Simulation summary

| formula | symmetry | method | average volume per atom [A^3/atom] |
|---|---|---|---|
| Ga3Al2N4P | R3m | HSE | 12.5 |
| Zr2Ti2BiSb | I4mm | WC | 20.9 |